DFT results

crystal, space group, method, maximum polar-mode LO frequency ω_LO [cm^-1]
triclinic Ag3MnO8P2, P-1, r2SCAN+U and HSE06, 1184